- dihafnium silicide(312) surface (I4/mcm): r2SCAN E_vac − EF 3.8 eV
- Ti2BS (P63/mmc), (0001) surface: PBEsol E_vac − EF 5.0 eV
- ordered ZrSb0.5P0.5(10-10) surface (P6_3/mmc): r2SCAN E_vac − EF 4.2 eV
- Ca6CoPd8Si3 (calcium cobalt palladium silicide) (C2/m), (001) facet, ISPIN = 1: PBEsol E_vac − EF 2.8 eV
- MnRhGe (manganese rhodium germanide) (P6_3/mmc), (11-24) facet: r2SCAN E_vac − EF 4.4 eV
- Ni4Pd intermetallic (Immm), (015) facet: r2SCAN+rVV10 E_vac − EF 4.9 eV
- PrNiGe3 (praseodymium nickel germanide) (Cmmm), (131) facet, ISPIN = 1: r2SCAN E_vac − EF 3.9 eV
- LiPd2Al intermetallic (I4/mmm), (301) facet: r2SCAN E_vac − EF 3.9 eV
- Mg3MoN4 (magnesium molybdenum nitride) (P-6m2), (11-23) facet: r2SCAN E_vac − EF 3.4 eV
- Nb3Zn (Pm-3n), (211) surface: r2SCAN E_vac − EF 3.9 eV
- Mn3Co4Al (Im-3m), (211) surface: r2SCAN E_vac − EF 4.2 eV
- strontium digermanide(10-11) surface (P-3m1): r2SCAN E_vac − EF 3.4 eV
- MnAl3 intermetallic (I4/mmm), (213) facet: r2SCAN E_vac − EF 4.2 eV
- Fe3Co4 (I4/mmm), (112) surface: r2SCAN E_vac − EF 4.5 eV
- MnCoAl2 (P4/mmm), (103) surface: r2SCAN E_vac − EF 4.4 eV
- ScZr2NbFe8 (P-4m2), (110) surface: r2SCAN+rVV10 E_vac − EF 3.8 eV
- V4AlC4 (I4/m), (001) surface: r2SCAN E_vac − EF 4.2 eV
- Mg2Ni2H (magnesium nickel hydride) (Cmce), (221) facet, ISPIN = 1: r2SCAN E_vac − EF 4.0 eV
- TiMnH (P4/nmm), (001) surface: r2SCAN E_vac − EF 3.9 eV
- FeNi2Zn (Fm-3m), (210) surface: r2SCAN E_vac − EF 4.3 eV
- RbAgNiF6 (rubidium silver nickel fluoride) (F-43m), (100) facet: r2SCAN+U E_vac − EF 6.9 eV
- HfZn intermetallic (Pm-3m), (310) facet: r2SCAN E_vac − EF 4.0 eV
- Mn3Pd (Pmmn), (001) surface: r2SCAN E_vac − EF 4.3 eV
- Mn2Co3 (R-3m), (01-18) surface: r2SCAN E_vac − EF 4.2 eV